Calculated properties

Calculations on Al1 In5 Mg4 (P4/m, No. 83) with DFT (r2SCAN) yield a real dielectric function ε1(633 nm) of -38 and an imaginary part of the dielectric constant at a wavelength of 633 nm of 23. With DFT (r2SCAN), we obtain for Sr2Rh (Fm-3m) a real dielectric function ε1(633 nm) of -4.4 and an imaginary part of the dielectric constant at a wavelength of 633 nm of 15. Calculations on Ni9 P5 Sr1 (P6_3/mmc, No. 194) with DFT (r2SCAN) yield a real dielectric function ε1(633 nm) of 1.8 and an imaginary part of the dielectric constant at a wavelength of 633 nm of 20. With DFT (r2SCAN), we obtain for Ca2LaAl6 (P6/mmm) a real dielectric function ε1(633 nm) of -1.8 and an imaginary part of the dielectric constant at a wavelength of 633 nm of 24.